Calculated properties

r2SCAN+rVV10 predicts that C16H26Cu2N4O12 (P-1) has an electron density of states mass of 21 m_e, an effective density of conduction states at 300 K of 2.3e+21 per cm³, a distance to the next conduction band of its spin of 0.45 eV, a hole density of states mass of 18 m_e, an effective density of valence states at 300 K of 2e+21 per cm³ and a distance to the next valence band of its spin of 0.58 eV.